Calculated properties

compound	space group	system	theory	remark	result
monoclinic Sn2NiPdAg4	Pm	(001) plane strained biaxially by +1%	PBEsol	-	density of states within about 0.2 eV of the Fermi level 0.439 states/eV per atom; energy relative to the unstrained cell 1.199 meV/atom; mean in-plane stress, positive in tension 1.156 GPa
orthorhombic NbGaPb2O6	Amm2	-	MACE-MPA-0 (machine-learned potential)	-	volume 13.6 Å³/atom
monoclinic ordered Nb0.5Ta0.5O2	P21/c	at 4 GPa	r2SCAN	-	density of states within about 0.4 eV of the Fermi level 0.691 states/eV per atom
orthorhombic Al2ScYN4	Fmmm	-	SevenNet-0 (machine-learned potential)	-	shear modulus (Hill average) 99.54 GPa; Young's modulus (Hill average) 258.6 GPa; highest zone-centre vibration of the computed cell 765.2 cm⁻¹; energy relative to the Pmm2 order with 46% unlike pairs 23.07 meV/atom
cubic Ni2CoFe	F-43m	at 9 GPa	revPBE	-	density of states within about 0.2 eV of the Fermi level 1.061 states/eV per atom; mean Fermi velocity 2.290 10⁵ m/s; spin polarisation near the Fermi level -69.96 %; largest spin moment on one atom 2.745 μB
orthorhombic Ta2O5	Pmm2	-	PBEsol	-	longest distance from O to its first shell of neighbours 2.132 Å
orthorhombic AlGa2As3	Imm2	(001) biaxial strain, ε_∥ = +2%, ε_⊥ = 0	PET-OMAD-S+D3(BJ) (machine-learned potential)	-	lowest optical phonon at the zone centre (negative if imaginary) 72.96 cm⁻¹
orthorhombic GaScYN3	Imm2	-	r2SCAN	doubtful: it includes the strain energy of another functional's geometry	energy of formation -1.35 eV/atom
monoclinic Ta2TiHfSi8	Pm	(001) plane strained biaxially by -2.4%	r2SCAN	-	density of states within about 0.4 eV of the Fermi level 0.373 states/eV per atom; energy relative to the unstrained cell 19.78 meV/atom; mean in-plane stress, positive in tension -9.137 GPa
SnSb2Te4	-	two-dimensional (2D) nanosheet	LDA	-	electron affinity 4.26 eV
rhombohedral LaRbAsCl	R3m	(0001) plane strained biaxially by +1%	PBEsol	-	energy relative to the unstrained cell 1.148 meV/atom; mean in-plane stress, positive in tension 0.597 GPa
Cs2AuSbI6	P4/mmm	-	PET-MAD-S 1.6 (machine-learned potential)	-	elastic constant C44 7.44 GPa